At the HSE06 hybrid DFT level, intermetallic BaZn₂InSn (I4̄m2) shows a formation enthalpy of -0.40 eV atom⁻¹.